{"compound": "reaction Ir(hfac)(CO)2* + O* → Ir(CF3C(O)CC(CF3)O)(CO)2* + OH* on Ir(111) precovered with 5.0 O per nm²", "system": "1.61 nm² cell, hfac: hexafluoroacetylacetonate", "method": "optB88-vdW//rev-vdW-DF2", "remark": "the same calculation in rev-vdW-DF2 missed its lab check on clean surfaces' barriers; the clean surface's cell may differ in width", "coverage-induced shift of the transition-state energy from its clean-surface value, both relative to the gas phase [eV]": 1.11}
{"compound": "anatase TiO₂ co-doped with 2 In and 1 W on Ti sites per 16 formula units", "system": "most stable arrangement identified, C2 cell fully relaxed at 0 GPa", "method": "r²SCAN+rVV10", "remark": "not checked against measurements", "smallest lattice constant [Å]": 3.808, "intermediate unit-cell length [Å]": 3.808, "longest lattice parameter [Å]": 9.765, "V_cell/Z [Å^3]": 35.40, "greatest distance of any atom from its ideal site [Å]": 0.17}
{"compound": "hafnon (hafnium(IV) silicate)", "system": "Hᵢ-Ti_{Hf} complex, charge 0, spin 1/2, about C1 symmetry, nucleus: O with 1 Si at 1.62 Å, 1 Ti at 2.14 Å and 1 Hf at 2.23 Å, 2.14 Å from the atom with the most spin", "method": "r²SCAN on HSE06 geometries", "remark": "the sign means little, as η is near 1", "quadrupolar coupling constant χ of oxygen-17 [MHz]": 2.68}
{"compound": "substitutional Ti on the Co site at the coincidence-site interface of Si-terminated CoSi₂(111) and N-terminated WC-structured TaN(0001)", "system": "solute substitution for Co at a distance of 0.6 Å from the interface plane, one solute per 0.86 nm², 7:12 surface-cell coincidence, 10.9° rotation, strain on TaN -2.2% and -2.2%", "method": "r2SCAN", "remark": "not checked against measurements; an idealized interface, with no sites tried inside the TaN; a lower structure may exist; the clean interface may be only metastable; the solute relaxes over 1 Å off that site", "segregation energy from its most stable form, off the lattice sites beside an empty Co site, in bulk CoSi2 (negative if bound) [eV]": -2.68}
{"compound": "the gas-phase protolysis GaF3 + CH3CH2OH → Ga(CH3CH2O)F2 + HF", "method": "ωB97X-D3(BJ)", "internuclear separation of the reacting Ga–F bond in the first reactant [Å]": 1.73, "Ga–F Mayer bond order in the first reactant (reacting bond)": 1.06, "Hirshfeld atomic charge on gallium in reactant 1 [e]": 0.83, "H–O bond length (reacting bond, second reactant) [Å]": 0.96, "Mayer bond order in reactant 2 of the H–O bond involved in the reaction": 0.98}
{"compound": "gas-phase ion-pair formation e⁻ + TeMe(NHtBu) → TeMe⁻ + NHtBu⁺ (rearranged) + e⁻", "method": "r²SCAN-D4//ωB97X-D3(BJ)", "remark": "not checked against measurements", "minimum energy thermochemically required for the reaction at 0 K [eV]": 5.26}
{"compound": "Si(001)/SiO₂/Hf₀.₅Zr₀.₅O₂ stack", "system": "O atom (bonded to 1 H at 0.98 Å, 2 Hf at 2.19 to 2.48 Å and 1 Zr at 2.32 Å; bonded to the added H; 2.1 Å into the amorphous Hf0.5Zr0.5O2 from the SiO2/Hf0.5Zr0.5O2 interface nearest the channel's lower face) at interstitial H (charge +1; 1.4 Å into the amorphous Hf0.5Zr0.5O2 from the SiO2/Hf0.5Zr0.5O2 interface nearest the channel's lower face) in a stack", "method": "r²SCAN ΔSCF on HSE06 geometries", "remark": "atoms' shifts narrowly missed their lab check; one small model of the interface; a final state kept from drawing electrons into an empty level; includes this model's interface dipole", "O 1s core-level shift relative to the mean binding energy inside the defect-free amorphous SiO₂ on the channel's upper face [eV]": 0.11}
{"compound": "a-GaZnO (Ga:Zn = 5:1)", "system": "O atom (bonded to 3 Ga; 3.83 Å from the defect) at interstitial H (charge -1; as H on metal; nearest metals Ga at 1.5 Å, Zn at 2.2 Å, Ga at 2.7 Å, Ga at 3.0 Å and Ga at 3.3 Å)", "method": "r2SCAN", "remark": "such values missed their lab check; a learned potential made the glass; usually not the lowest form at this charge; includes a lasting rearrangement of the glass", "oxygen-17 quadrupolar coupling C_Q [MHz]": 5.49, "electric-field-gradient (EFG) asymmetry η": 0.38}
{"compound": "Y interstitial in a-ZrO₂", "system": "EF = (E_VBM + E_CBM)/2", "method": "DD-PBE0 on r²SCAN geometries", "remark": "not checked against measurements; a learned potential made the glass", "preferred charge state [e]": 3}
{"compound": "beta-trisilicon tetranitride", "system": "point defect Re_{Si}, defect charge +1, total spin 1, approximate point group Cs", "method": "PBEsol on HSE06 geometries", "total spin-up minus spin-down population of the N atoms [electrons]": 0.65, "total spin-up minus spin-down population of the Re atoms [electrons]": 1.21, "total spin-up minus spin-down population of the Si atoms [electrons]": 0.14}
{"compound": "periodic bulk crystal of GaF₃", "space_group": "R-3c", "system": "etch reaction GaF3(s) + 3 Htfac(g) → Ga(tfac)3(g) + 3 HF(g) (tfac = trifluoroacetylacetonate)", "method": "rev-vdW-DF2//r²SCAN+rVV10", "remark": "only r2SCAN+rVV10 has a lab check's verdict", "overall reaction energy per removed atom [eV]": 1.20}
{"compound": "aqueous [Co(C₂H₈N₂)₃]²⁺ ion", "system": "octahedral, quartet, ligand bound by 6 amine N; ligand, in any protonation state: ethylenediamine", "method": "B3LYP-D4/C-PCM with no outer waters", "r(N–H) for the most positive H [Å]": 1.022, "ZPVE [kJ/mol]": 903.1, "coordination number of Co": 6}
{"compound": "a-InZnO (In:Zn = 1:5)", "system": "O atom (bonded to 1 In and 3 Zn; 3.08 Å from the defect) at an O vacancy (charge +2; the missing O was bonded to 4 Zn; nearest metals Zn at 2.1 Å, Zn at 2.4 Å, Zn at 2.5 Å, Zn at 3.1 Å and Zn at 3.2 Å)", "method": "r2SCAN", "remark": "such values missed their lab check; a learned potential made the glass; includes a lasting rearrangement of the glass", "oxygen-17 quadrupolar coupling C_Q [MHz]": 4.02, "electric-field-gradient (EFG) asymmetry η": 0.71}
{"compound": "the reaction AlH2(CH2CHCH2)* → AlH(CH2CHCH2)* + H* on Al-terminated Ni2Al3(10-11)", "method": "harmonic transition-state theory on RPBE//rev-vdW-DF2", "remark": "the barrier may be too low, as DFT didn't follow the whole path", "log10 of the forward rate coefficient in s⁻¹ at 200 °C": 8.3, "log10 of the forward rate coefficient in s⁻¹ at 300 °C": 9.3, "log10 of the forward rate coefficient in s⁻¹ at 400 °C": 9.9, "log₁₀(k_−1/s⁻¹), reverse step, per site with θ = 1 for each reacting adsorbate, T = 300 °C": 5.4, "log10 of the probability of reaction per surface impingement from the gas at 300 °C": 0.0}
{"compound": "gallium monoarsenide", "system": "V_{As}-Zn_{Ga} complex, charge +2, atom: Ga with 3 As at 2.39 to 2.40 Å, 3.0 Å from the defect", "method": "r²SCAN ΔSCF", "remark": "such values missed their lab check, which had only other elements; one k-point can split like atoms by about 0.3 eV", "Ga 2p BE shift due to initial-state effects, relative to the perfect lattice [eV]": 1.05}
{"compound": "adsorbed Cl on O-precovered (7.6 nm⁻²) Ni-terminated δ-Ni₂Si(100) (cell axes ordered b < a < c)", "system": "simulation cell of 1.05 nm² in the surface plane", "method": "rev-vdW-DF2", "remark": "this method missed its lab check on clean surfaces; the surface itself rearranges; the layer has a lower arrangement that the search missed; may include a further rebuilding of the surface", "adsorption energy E_ads (negative = bound) [eV]": -3.47}
{"compound": "carborundum", "space_group": "P6₃mc", "system": "S occupying the C lattice site at a (4,4)-type quadruple Shockley fault lying in the (0001) plane, 4H crystal, Zhdanov numbers ordered toward the Si face, Q = 0, vs. the same defect on a hexagonal bulk site", "method": "HSE06 on r²SCAN geometries (VASP)", "remark": "not checked against measurements; the charge may not stay on the guest; a lower structure may be missing", "site energy at 0.9 Å from the fault center toward the cation face (hexagonal stacking) [eV]": -0.273, "segregation energy E_seg (negative if favorable) in locally cubic stacking, 1.6 Å from the fault center on the anion-face side [eV]": -0.287, "segregation energy in a cubic-stacked layer 3.5 Å from the fault centre towards the cation face [eV]": -0.584}
{"compound": "zinc monoxide", "system": "point defect Nᵢ, charge 0, spin 1/2, about Cs symmetry, nucleus: Zn with 4 O at 1.93 to 1.97 Å, 2.69 Å from the atom with the most spin, mean of 2 alike", "method": "HSE06", "⁶⁷Zn quadrupolar coupling constant CQ [MHz]": 26.1, "EFG asymmetry (Vxx − Vyy)/Vzz": 0.07, "N↑ − N↓ in the atom's Voronoi cell [electrons]": 0.011, "PAW-sphere s spin population of the atom [electrons]": 0.003, "integrated p spin density inside the atomic PAW sphere [electrons]": 0.005, "d-orbital spin population in the atom's PAW sphere [electrons]": 0.007}
{"compound": "decomposition of surface-bound AlF₂ to surface-bound AlF and fluorine adatom on Rh(100)", "method": "optB88-vdW//rev-vdW-DF2", "remark": "this method puts whole depositions too far uphill", "reaction energy E_rxn, non-interacting separate adsorbates [eV]": 0.52}
{"compound": "monoclinic zirconium(IV) oxide", "space_group": "P2₁/c", "system": "vanadium-for-Zr substitution, charge -1, spin 1, about C1 symmetry, nucleus: O with 2 Zr at 2.03 to 2.11 Å and 1 V at 2.05 Å, 2.05 Å from the atom with the most spin", "method": "HSE06", "a_iso(¹⁷O) [MHz]": 3.57, "¹⁷O anisotropic HFCC A_aniso (A∥ = A_iso + 2A_aniso) [MHz]": 1.29, "quadrupolar coupling constant χ of oxygen-17 [MHz]": -1.97, "EFG asymmetry (Vxx − Vyy)/Vzz": 0.28, "N↑ − N↓ in the atom's Voronoi cell [electrons]": 0.024, "PAW-sphere s spin population of the atom [electrons]": -0.001}
{"compound": "α-cristobalite SiO2(101) with 4.9 single silanols per nm²", "system": "band of the rock of CH3 bonded to C (mixed with the C-C stretch of CH3 bonded to C; rock of CH2 bonded to C and N; the 2nd highest in wavenumber of 7 such; 6 modes per cell) at the reacting site after the step O-H* + Hf(NEt2)4 → O-Hf(NEt2)3* + HNEt2, 1.6 nm² cell", "method": "r²SCAN+rVV10", "remark": "the product may have lower forms", "contribution of the assigned motion to the band [%]": 49}
{"compound": "O vacancy with extra NH, near the a-Al₂O₃/a-SiO₂ interface", "system": "0.6 angstroms inside the Al₂O₃ (amorphous) from interface 1", "method": "r2SCAN", "remark": "one site in one model; this method missed its lab check", "r(N-H) at charge 0 [Å]": 1.009, "harmonic ν(N-H) at charge state 0 [cm⁻¹]": 3574, "anharmonic ν(N-H), q = 0 [cm⁻¹]": 3423, "harmonic N–D stretching frequency, charge state 0 [cm⁻¹]": 2611, "N-D stretch frequency including anharmonicity, defect charge 0 [cm⁻¹]": 2530}
{"compound": "clean W(110) surface", "system": "band of the antisymmetric deformation of CH3 bonded to Si and W (mixed with the umbrella of CH3 bonded to N; the higher in wavenumber of 2 such; 2 modes per cell) at the reacting site after the step SiMe3(NMe2) → SiMe3* + NMe2*, lateral cell size 1.1 nm²", "method": "r²SCAN+rVV10", "remark": "the product may have lower forms", "contribution of the assigned motion to the band [%]": 63}
{"compound": "a-InGaO (In:Ga = 1:1)", "system": "O atom (bonded to 1 In and 2 Ga; 2.76 Å from the defect) at interstitial H (charge +1; as a hydroxyl; nearest metals Ga at 2.4 Å, Ga at 2.5 Å, Ga at 2.5 Å, Ga at 2.6 Å and In at 3.2 Å)", "method": "LAK on r²SCAN geometries", "remark": "such values missed their lab check; a learned potential made the glass; the sign means little, as η is near 1", "oxygen-17 quadrupolar coupling C_Q [MHz]": -4.17}